DFT results

[LAK on r²SCAN geometries] low-density amorphous structure of InGaZnO4 at 5.24 grams per cubic centimetre, O atom (bonded to 1 In, 1 Ga and 1 Zn; 3.19 Å from the defect) at an O vacancy holding one H (charge -1; as H on metal; the missing O was bonded to 1 Ga and 2 Zn; nearest metals Zn at 1.3 Å, Zn at 1.6 Å, Ga at 1.7 Å, In at 3.1 Å and Zn at 3.5 Å) (remark: such values missed their lab check; a learned potential made the glass; metals trap two of the electrons, and in HSE06 such forms are almost never as stable as charge +1): quadrupole coupling C_Q of ¹⁷O = 4.58 MHz